r2SCAN+rVV10 gives amorphous 50SnO2·30SiO2·20GeO2 (remark: a learned potential made the glass) a mass density of 4.736 g/cc, an elastic modulus of 83.4 GPa, an avg. CN of cations of 4.90, a mean bond distance of 1.899 Å and a ΔE_f of -2.03 eV atom⁻¹.